When Nd2MgNi2 [P4/mbm, no. 127] is calculated with DFT (r2SCAN), the Nd 5d contribution to N(EF) in states per eV per Nd atom is 0.93 and the Ni 3d contribution to N(EF) in states per eV per Ni atom is 0.40.